DFT results

tetragonal ordered In0.5Ga0.25Al0.25P (space group No. 82); PET-OMat-S (machine-learned potential); formation energy: -0.38 eV/atom
rhombohedral ordered Hg0.4Zn0.6O (space group No. 160); PBE; formation energy: -0.88 eV/atom
monoclinic V2NbCN2 (space group No. 6); PBE; formation energy: -0.75 eV/atom
orthorhombic ordered Ga0.25Al0.75Sb (space group No. 25); PET-MAD-S 1.6 (machine-learned potential); formation energy: 0.05 eV/atom
tetragonal copper monoselenide (CuSe) (space group No. 131); r²SCAN (remark: doubtful: it includes the strain energy of another functional's geometry); formation energy: -0.13 eV/atom; vs observed: CuSe (α, P63/mmc): formation enthalpy -39.5 kJ/mol (298.15 K, direct synthesis calorimetry)
orthorhombic Rb2CaSnIBr5 (space group No. 47); PBE+D3(BJ) (remark: doubtful: it includes the strain energy of another functional's geometry); formation energy: -1.82 eV/atom
rhombohedral yttrium silver fluoride YAgF4 (space group No. 166); PBE; formation energy: -3.04 eV/atom
In2GaAlSb4 (space group Cm); PBE; formation energy: -0.14 eV/atom
orthorhombic ordered Mg0.5Zn0.5HfO3 (space group No. 26); r²SCAN (remark: doubtful: it includes the strain energy of another functional's geometry); formation energy: -3.19 eV/atom
tetragonal HgBa2Ca2Cu3O8 (space group No. 123); PBEsol; formation energy: -1.78 eV/atom
Hf4CN3 (space group Cmmm); TPSS (remark: doubtful: it includes the strain energy of another functional's geometry); formation energy: -1.71 eV/atom
orthorhombic hafnium niobium vanadium oxide HfNb2VO8 (space group No. 65); optB86b-vdW (remark: doubtful: it includes the strain energy of another functional's geometry); formation energy: -2.89 eV/atom